Computed values

Al₀.₇₅Sc₀.₂₅N in the flat-layer P6_3/mmc-type hexagonal structure (planarity imposed), 2.08% of cation sites occupied by In, stress-free, one quasi-random Al35Sc12InN48 cell
functional: r2SCAN+rVV10
cell volume normalized per cation site: 21.39 Å3
axial ratio c/a: 1.254

Sn–O bond cleavage in Sn(OH)₃-OSn(OH)₃ (a cluster model of SnO₂) by HF₂⁻ in aqueous solution, 3 further explicit waters, etchant at 1 mol/L, a path on which the metal first binds the new group
functional: PBE0-D3(BJ)/SMD//B3LYP-D4
remark: this method missed its lab check; the change with temperature is unreliable; the metal has fewer neighbors than in many solids, so may react far more easily than its film; the metal may hold too few waters; ωB97M-V's barriers on metals are below measured ones; forms with a further bridge, which can be much lower, were left out
log10(k_Eyring/s⁻¹) per bond at 80 °C with 1 mol/L etchant: 6.6